HSE06-D3(BJ)//r2SCAN+rVV10 gives the reaction La(CH3CN)* + CH3CN(g) → La(CH3CN)2* at a top La atom (originally bonded to 9 F) on LaF3(0001) (1.33 nm² cell) (remark: not checked against measurements; a state may be metastable) a ligand-uptake reaction energy of -0.06 eV.
rev-vdW-DF2 gives an ordered monolayer of the phosphonic acid C2H7O3P (R-PO(OH)2 → RPO3H* + ½ H2, R = ethyl) on bare Ni(111) (3.21 molecules per nm², 1 per cell) (remark: not checked against measurements; uncertain by about 0.2 μB) a m_spin(coated FM slab) − m_spin(uncoated FM slab) of 0.1 μB per molecule.
rev-vdW-DF2 + harmonic transition-state theory predicts that inward diffusion of S at the Si-terminated MnP-type RhSi(011) surface (axes b < a < c, 1.3 S atoms/nm², from its most stable site on the surface to that up to 2.15 Å deep) (remark: not checked against measurements; rough, as the saddle is mainly a motion of other atoms; the saddle leads to a state with a displaced host atom) has a log10 k (k in s⁻¹) at 200 °C of -28.6, a log10 k (k in s⁻¹) at 300 °C of -21.5 and a log10 k (k in s⁻¹) at 400 °C of -16.4.
HSE06 gives a Si dangling bond (backed by three N) near the interface of Si3N4 on GaN(1-100) (5.0 Å into the amorphous Si3N4 from interface 2) (remark: one site in one model; one charge is only metastable; this method missed its lab check) an E_t − E_v (+1/0), GaN of 3.59 eV, a conduction band minimum of GaN minus the (+1/0) charge transition level of -0.38 eV, a (+1/0) charge transition level above the VBM of amorphous Si3N4 of 2.67 eV, a depth of the (+1/0) defect level below the conduction band edge of amorphous Si3N4 of 1.77 eV, an E_t − E_v (+1/-1), GaN of 3.50 eV and a conduction band minimum of GaN minus the (+1/-1) charge transition level of -0.29 eV.
DD-r2SCAN predicts that the point defect V_Al in zinc-blende AlAs [F-43m] (net spin 1 μB at charge -2 and 0 μB at charge -3) (remark: such values missed their lab check) has an E_em for electron capture at q = -2 (vertical, if radiative) of 0.48 eV, a vertical excitation energy from the defect level to the CBM, initial charge state -3 of 1.14 eV, a classical (Franck-Condon) emission energy for radiative hole capture at charge -3 of 1.20 eV and a vertical optical ionization energy, hole to the valence band, initial charge state -2 of 1.86 eV.
r2SCAN predicts that an In atom (bonded to 5 O; to 6 O without the defect; 2.47 Å from the defect) at an O vacancy holding one H (charge +1; as H on metal; the missing O was bonded to 2 In and 2 Zn; nearest metals Zn at 1.7 Å, In at 2.0 Å, In at 2.6 Å, Zn at 2.8 Å and Zn at 3.0 Å) in amorphous In-Ga-Zn oxide (In:Ga:Zn = 5:1:6) (remark: not checked against measurements; a learned potential made the glass; without the cell's charged background, about 0.2 eV higher per unit of positive charge; with the core hole its sign may differ) has an In 1s binding energy shift in the initial-state approximation, relative to the In mean in the pristine film of -0.03 eV and an initial-state ΔBE(In 1s) vs. the same atom without the defect of -0.03 eV.
r2SCAN+rVV10 gives the etch step CF4(g) → CF3 (on 1 O and 1 Sr) + F (on 4 Sr and 1 Ti), with the surface's Ti-O, Sr-O and Sr-O parted (CF4 breaking its C-F bond) on (001)-oriented tetragonal SrTiO3 with a clean SrO-terminated surface (1.21 nm² cell) (remark: not checked against measurements) a pre-reaction adsorption energy, negative for a bound state of -0.30 eV and an E(product) − E(separated reactants) of -3.35 eV.
RPBE//r2SCAN+rVV10 gives the reaction I(g) → I(surface) on initially unpassivated gold (100) surface with iodine adsorbed to an areal density of 5.9 atoms/nm² (1.34 nm² cell) (remark: r2SCAN+rVV10 missed its lab check) an average reaction energy from zero to this coverage of -1.55 eV.
r2SCAN+rVV10 gives the reaction O-H* + Ti(C5Me5)(OMe)3 → O-Ti(C5Me5)(OMe)2* + MeOH (first ligand exchange) on (101) surface of α-cristobalite SiO2 with 4.9 Q³ silanols per nm² (1.63 nm² cell) a TS bond length of the new H-O bond of 1.17 angstrom, a TS bond length of the new Ti-O bond of 2.26 angstrom, a TS bond length of the scissile O-H bond of 1.23 angstrom, a TS bond length of the scissile Ti-O bond of 2.10 angstrom and a lower bound for the imaginary frequency ν‡ at the saddle point of 566 1/cm.
DD-r2SCAN predicts that the point defect Sb_Hf in HfO4Zr [Pc] (net spin 1 μB at charge -4 and 0 μB at charge -5) (remark: one charge is never the lowest (negative U); the same atoms are lower as another defect; an unsure charge correction; such values missed their lab check) has a vertical excitation energy from the defect level to the CBM, initial charge state -5 of 2.38 eV.
LAK on r2SCAN geometries predicts that a Zn atom (bonded to 4 O; 3.48 Å from the defect) at interstitial H (charge -1; as a hydroxyl; nearest metals Zn at 2.4 Å, Zn at 2.4 Å, Zn at 2.5 Å, Zn at 2.8 Å and In at 2.9 Å) in amorphous oxide with a metal composition of In:Ga:Zn = 1:1:2 (remark: such values missed their lab check; a learned potential made the glass; it may ionize in a larger cell; metals trap two of the electrons, and in HSE06 such forms are almost never as stable as charge +1; includes a lasting rearrangement of the glass) has a C_Q(⁶⁷Zn) of -10.1 MHz.
DD-PBE0 on HSE06 geometries predicts that the point defect Hg_Ga in 3C-GaP (charge 0, spin 1/2, about Cs symmetry, nucleus: P with 3 Ga at 2.33 to 2.34 Å and 1 Hg at 2.54 Å, with the most spin) (remark: probably depends on the cell's size; sensitive to the k-mesh; the isotropic part lacks core polarization) has a ³¹P Fermi contact hyperfine constant of 47.4 MHz and a ³¹P anisotropic hyperfine coupling constant b (A∥ = a + 2b) of 61.4 MHz.
PW6B95-D3(BJ)//ωB97X-D3(BJ) predicts that the reactant complex of the gas-phase protolysis Al(CH3CH(CH3)O)(CH3)2 + PH3 → Al(CH3)2(PH2) + CH3CH(CH3)OH (singlet) (remark: not checked against measurements) has a relative enthalpy ΔH at 298 K (isolated reactants taken as zero) of -37.0 kJ mol⁻¹.
r2SCAN predicts that gallium vacancy in the vicinity of the interface between a pseudomorphic In0.5Ga0.5As layer and InP(001) (5.2 Å into the In0.5Ga0.5As from interface 1, at a site bonded to 4 As) (remark: one site in one model; one charge is only metastable; the same calculation in HSE06 missed its lab check) has an E_t − E_v (-2/-3), In0.5Ga0.5As of 0.39 eV.
harmonic transition-state theory on r2SCAN+rVV10//rev-vdW-DF2 gives the decomposition of SiH3Br* into SiH3* and Br* over the Mo/Si-terminated (110) facet of MoSi2 in its tetragonal phase (remark: the same calculation in rev-vdW-DF2 missed its lab check on barriers; it probably has a faster way to split) a log10(k_f/s⁻¹) at 200 °C of 11.8, a log10(k_f/s⁻¹) at 300 °C of 12.0, a log10(k_f/s⁻¹) at 400 °C of 12.1, a log10 of the reverse reaction rate per site in s⁻¹ at unit coverages and 300 °C of 10.6 and a log10 of the probability of reaction per surface impingement from the gas at 300 °C of 0.0.
r2SCAN ΔSCF on r2SCAN+rVV10 geometries gives a Si atom (bonded to O and 3 C) of intact adsorbed SiMe3(OEt) on hydroxyl-covered monoclinic ZrO2(-111) with a bridging OH density of 4.5 × 10¹⁴ cm⁻² (coverage 0.75 per nm²) (remark: not checked against measurements; a bond of the surface opens) a core-level Si 2p3/2 binding-energy shift (relative to Si bonded to O and 3 C in gaseous SiMe3(OEt)) of 0.21 eV, an initial-state part of the Si 2p3/2 shift (relative to Si bonded to O and 3 C in gaseous SiMe3(OEt)) of 1.30 eV and a final-state (screening) part of the Si 2p3/2 shift (relative to Si bonded to O and 3 C in gaseous SiMe3(OEt)) of -1.09 eV.